Simulation summary

Within HSE06 on r2SCAN geometries, a Ga atom (bonded to 4 O; 2.69 Å from the defect) at an O vacancy holding one H (charge -1; as H on metal; the missing O was bonded to 1 In, 1 Ga and 1 Zn; nearest metals Zn at 1.6 Å, In at 2.0 Å, Ga at 2.5 Å, Zn at 3.1 Å and Zn at 3.5 Å) in amorphous InGaZnO4 (cooled at 270 K/ps) (remark: such values missed their lab check; a learned potential made the glass; it may ionize in a larger cell; metals trap two of the electrons, and in HSE06 such forms are almost never as stable as charge +1; includes a lasting rearrangement of the glass) is found to have a quadrupole coupling C_Q of ⁷¹Ga of -16.2 MHz.
Within HSE06 on r2SCAN geometries, a Ga atom (bonded to 4 O; 2.41 Å from the defect) at interstitial H (charge -1; as a hydroxyl; nearest metals Ga at 2.4 Å, Ga at 2.6 Å, Ga at 2.7 Å, Ga at 2.8 Å and Ga at 2.9 Å) in Ga2O3 with an amorphous structure (remark: such values missed their lab check; a learned potential made the glass; metals trap two of the electrons, and in HSE06 such forms are almost never as stable as charge +1; includes a lasting rearrangement of the glass) is found to have a quadrupole coupling C_Q of ⁷¹Ga of 20.3 MHz.
A Ga atom (bonded to 5 O at 1.89 to 2.00 Å) in amorphous InGaZnO_x (In/Ga/Zn molar ratio 2/1/1) (pristine structure from quench run 3) was studied in r²SCAN (remark: such values missed their lab check; a learned potential made the glass; the sign means little, as η is near 1), where its quadrupole coupling C_Q of ⁷¹Ga equals -12.2 MHz and its field-gradient asymmetry η equals 0.92.